Cu2CdSiSe3S (Cm), (010) surface by r²SCAN (remark: on (010), next to Cu) => r²SCAN barrier height ΔE‡ for dissociating adsorbed CH4 1.74 eV, r2SCAN CH4(g) dissociative chemisorption barrier 1.598 eV, CH4 dissociation TS energy (r2SCAN) 1.60 eV
orthorhombic TaSn2(011) surface (Fddd) by r²SCAN (remark: on (011), next to Ta) => r²SCAN barrier height ΔE‡ for dissociating adsorbed CH4 0.88 eV, r2SCAN CH4(g) dissociative chemisorption barrier 0.734 eV, E_ads(dissociated CH4, adjacent fragments, r2SCAN) 0.24 eV, CH4 dissociation TS energy (r2SCAN) 0.73 eV
tetragonal Y2Cd(110) surface (I4/mmm) by r²SCAN (remark: on (110), next to Y) => r²SCAN barrier height ΔE‡ for dissociating adsorbed CH4 0.74 eV, r2SCAN CH4(g) dissociative chemisorption barrier 0.568 eV, E_ads(dissociated CH4, adjacent fragments, r2SCAN) -1.13 eV, CH4 dissociation TS energy (r2SCAN) 0.57 eV
rhombohedral Tb3Fe2Ni7(0001) surface (R-3m) by r²SCAN (remark: on (0001), C next to Ni and Tb, H to Ni) => r²SCAN barrier height ΔE‡ for dissociating adsorbed CH4 0.37 eV, r2SCAN CH4(g) dissociative chemisorption barrier 0.215 eV, CH4 dissociation TS energy (r2SCAN) 0.21 eV
tetragonal silver gallium sulfide(110) surface by r²SCAN (remark: on (110), C next to Ga, H to S) => r²SCAN barrier height ΔE‡ for dissociating adsorbed CH4 1.60 eV, r2SCAN CH4(g) dissociative chemisorption barrier 1.499 eV, E_ads(dissociated CH4, adjacent fragments, r2SCAN) 0.21 eV, CH4 dissociation TS energy (r2SCAN) 1.50 eV
hexagonal Nb5N6(10-12) surface (P6_3/mcm) by r²SCAN (remark: on (10−12), next to Nb) => r²SCAN barrier height ΔE‡ for dissociating adsorbed CH4 0.70 eV, r2SCAN CH4(g) dissociative chemisorption barrier 0.496 eV, E_ads(dissociated CH4, adjacent fragments, r2SCAN) -0.50 eV, CH4 dissociation TS energy (r2SCAN) 0.50 eV
monoclinic Ba2PtIn3(20-1) surface (Cm) by r²SCAN (remark: on the first side of (20−1), C next to Ba, H to Ba and Pt) => r²SCAN barrier height ΔE‡ for dissociating adsorbed CH4 0.87 eV, r2SCAN CH4(g) dissociative chemisorption barrier 0.766 eV, CH4 dissociation TS energy (r2SCAN) 0.77 eV
orthorhombic YZr2Sn(010) surface (Cmcm) by r²SCAN (remark: on (010), C next to Y, H to Sn and Y) => r²SCAN barrier height ΔE‡ for dissociating adsorbed CH4 1.46 eV, r2SCAN CH4(g) dissociative chemisorption barrier 1.25 eV, CH4 dissociation TS energy (r2SCAN) 1.25 eV
hexagonal Ca3Au2Pb3(11-21) surface (P-62m) by r²SCAN (remark: on the Pb side of (11−21), C next to Ca, H to Ca and Pb) => r²SCAN barrier height ΔE‡ for dissociating adsorbed CH4 1.70 eV, r2SCAN CH4(g) dissociative chemisorption barrier 1.533 eV, E_ads(dissociated CH4, adjacent fragments, r2SCAN) 1.34 eV, CH4 dissociation TS energy (r2SCAN) 1.53 eV
EuCd (Pm-3m), (110) surface by r²SCAN (remark: on (110), C next to Eu, H to Cd and Eu) => r²SCAN barrier height ΔE‡ for dissociating adsorbed CH4 1.22 eV, r2SCAN CH4(g) dissociative chemisorption barrier 1.081 eV, CH4 dissociation TS energy (r2SCAN) 1.08 eV
MgHf3N4 (I4/mmm), (100) surface by r²SCAN (remark: on (100), C next to Hf, H to Hf and N) => r²SCAN barrier height ΔE‡ for dissociating adsorbed CH4 1.20 eV, r2SCAN CH4(g) dissociative chemisorption barrier 1.078 eV, CH4 dissociation TS energy (r2SCAN) 1.08 eV
orthorhombic Cu2CdGeTe4(010) surface (Pmn2_1) by r²SCAN (remark: on (010), next to Cu) => r²SCAN barrier height ΔE‡ for dissociating adsorbed CH4 2.34 eV, r2SCAN CH4(g) dissociative chemisorption barrier 2.27 eV, CH4 dissociation TS energy (r2SCAN) 2.27 eV
orthorhombic Sc2Pt3Si5(010) surface (Cmc2_1) by r²SCAN (remark: on (010), C next to Sc, H to Sc and Si) => r²SCAN barrier height ΔE‡ for dissociating adsorbed CH4 1.41 eV, r2SCAN CH4(g) dissociative chemisorption barrier 1.353 eV, CH4 dissociation TS energy (r2SCAN) 1.35 eV
YZr2N3 (I4/mmm), (110) surface by r²SCAN (remark: on (110), C next to Zr, H to N and Zr) => r²SCAN barrier height ΔE‡ for dissociating adsorbed CH4 1.00 eV, r2SCAN CH4(g) dissociative chemisorption barrier 0.864 eV, CH4 dissociation TS energy (r2SCAN) 0.86 eV
chalcopyrite copper gallium telluride(110) surface by r²SCAN (remark: on (110), C next to Ga, H to Ga and Te) => r²SCAN barrier height ΔE‡ for dissociating adsorbed CH4 1.97 eV, r2SCAN CH4(g) dissociative chemisorption barrier 1.887 eV, CH4 dissociation TS energy (r2SCAN) 1.89 eV
tetragonal LaSnO(102) surface (P4/nmm) by r²SCAN (remark: on (102), C next to La, H to O) => r²SCAN barrier height ΔE‡ for dissociating adsorbed CH4 1.35 eV, r2SCAN CH4(g) dissociative chemisorption barrier 1.181 eV, E_ads(dissociated CH4, adjacent fragments, r2SCAN) 0.81 eV, CH4 dissociation TS energy (r2SCAN) 1.18 eV
orthorhombic PrNiGe3(131) surface (Cmmm) by r²SCAN (remark: on (131), C next to Ni and Pr, H to Ni) => r²SCAN barrier height ΔE‡ for dissociating adsorbed CH4 1.20 eV, r2SCAN CH4(g) dissociative chemisorption barrier 0.987 eV, CH4 dissociation TS energy (r2SCAN) 0.99 eV
tetragonal LiPrP(001) surface (P4/nmm) by r²SCAN (remark: on (001), next to Pr) => r²SCAN barrier height ΔE‡ for dissociating adsorbed CH4 0.78 eV, r2SCAN CH4(g) dissociative chemisorption barrier 0.688 eV, E_ads(dissociated CH4, adjacent fragments, r2SCAN) -1.03 eV, CH4 dissociation TS energy (r2SCAN) 0.69 eV
orthorhombic La3PtSi3(001) surface (Imm2) by r²SCAN (remark: on the first side of (001), C next to La, H to La and Si) => r²SCAN barrier height ΔE‡ for dissociating adsorbed CH4 0.95 eV, r2SCAN CH4(g) dissociative chemisorption barrier 0.805 eV, E_ads(dissociated CH4, adjacent fragments, r2SCAN) 0.20 eV, CH4 dissociation TS energy (r2SCAN) 0.80 eV
tetragonal PbGd2O2(103) surface (I4/mmm) by r²SCAN (remark: on (103), C next to Gd, H to O) => r²SCAN barrier height ΔE‡ for dissociating adsorbed CH4 1.35 eV, r2SCAN CH4(g) dissociative chemisorption barrier 1.073 eV, CH4 dissociation TS energy (r2SCAN) 1.07 eV
β-CdP2 (P43212), (001) surface by r²SCAN (remark: on (001), C next to Cd, H to Cd and P) => r²SCAN barrier height ΔE‡ for dissociating adsorbed CH4 2.05 eV, r2SCAN CH4(g) dissociative chemisorption barrier 1.927 eV, CH4 dissociation TS energy (r2SCAN) 1.93 eV
CsGaS2-mC16(010) surface (C2/c) by r²SCAN (remark: on (010), C next to Cs and Ga, H to Cs and S) => r²SCAN barrier height ΔE‡ for dissociating adsorbed CH4 3.10 eV, r2SCAN CH4(g) dissociative chemisorption barrier 3.015 eV, CH4 dissociation TS energy (r2SCAN) 3.02 eV
Ba5Ga5Sn (P-6m2), (0001) surface by r²SCAN (remark: on the first side of (0001), C next to Ba, H to Ba and Sn) => r²SCAN barrier height ΔE‡ for dissociating adsorbed CH4 1.12 eV, r2SCAN CH4(g) dissociative chemisorption barrier 0.996 eV, E_ads(dissociated CH4, adjacent fragments, r2SCAN) 0.30 eV, CH4 dissociation TS energy (r2SCAN) 1.00 eV
GdZn (Pm-3m), (110) surface by r²SCAN (remark: on (110), C next to Gd, H to Gd and Zn) => r²SCAN barrier height ΔE‡ for dissociating adsorbed CH4 1.03 eV, r2SCAN CH4(g) dissociative chemisorption barrier 0.886 eV, CH4 dissociation TS energy (r2SCAN) 0.89 eV
hexagonal PrAg2Zn3(10-10) surface (P6/mmm) by r²SCAN (remark: on the PrZn side of (10−10), C next to Pr, H to Pr and Zn) => r²SCAN barrier height ΔE‡ for dissociating adsorbed CH4 1.01 eV, r2SCAN CH4(g) dissociative chemisorption barrier 0.799 eV, E_ads(dissociated CH4, adjacent fragments, r2SCAN) -0.21 eV, CH4 dissociation TS energy (r2SCAN) 0.80 eV
orthorhombic Y5Ge6(010) surface (Cmmm) by r²SCAN (remark: on (010), C next to Y, H to Ge and Y) => r²SCAN barrier height ΔE‡ for dissociating adsorbed CH4 1.45 eV, r2SCAN CH4(g) dissociative chemisorption barrier 1.173 eV, E_ads(dissociated CH4, adjacent fragments, r2SCAN) 0.63 eV, CH4 dissociation TS energy (r2SCAN) 1.17 eV
tetragonal SrCu4Al2(310) surface (I4/mcm) by r²SCAN (remark: on (310), C next to Sr, H to Al and Sr) => r²SCAN barrier height ΔE‡ for dissociating adsorbed CH4 1.05 eV, r2SCAN CH4(g) dissociative chemisorption barrier 0.867 eV, CH4 dissociation TS energy (r2SCAN) 0.87 eV
monoclinic Na2MnO2(100) surface (C2/c) by r²SCAN (remark: on (100), next to Mn) => r²SCAN barrier height ΔE‡ for dissociating adsorbed CH4 1.63 eV, r2SCAN CH4(g) dissociative chemisorption barrier 1.543 eV, CH4 dissociation TS energy (r2SCAN) 1.54 eV
wurtzite-stannite copper cadmium germanium sulfide(010) surface by r²SCAN (remark: on (010), C next to Cu, H to Cu and S) => r²SCAN barrier height ΔE‡ for dissociating adsorbed CH4 2.36 eV, r2SCAN CH4(g) dissociative chemisorption barrier 2.265 eV, E_ads(dissociated CH4, adjacent fragments, r2SCAN) 2.25 eV, CH4 dissociation TS energy (r2SCAN) 2.26 eV
rhombohedral ZnAlAsSe(11-20) surface (R3m) by r²SCAN (remark: on (11−20), C next to Al, H to As) => r²SCAN barrier height ΔE‡ for dissociating adsorbed CH4 1.46 eV, r2SCAN CH4(g) dissociative chemisorption barrier 1.365 eV, E_ads(dissociated CH4, adjacent fragments, r2SCAN) -0.09 eV, CH4 dissociation TS energy (r2SCAN) 1.37 eV
In2GeSe (I-42d), (110) surface by r²SCAN (remark: on (110), C next to In, H to In and Se) => r²SCAN barrier height ΔE‡ for dissociating adsorbed CH4 2.04 eV, r2SCAN CH4(g) dissociative chemisorption barrier 1.938 eV, CH4 dissociation TS energy (r2SCAN) 1.94 eV
NbSn2 (Fddd), (011) surface by r²SCAN (remark: on (011), next to Nb) => r²SCAN barrier height ΔE‡ for dissociating adsorbed CH4 1.04 eV, r2SCAN CH4(g) dissociative chemisorption barrier 0.882 eV, CH4 dissociation TS energy (r2SCAN) 0.88 eV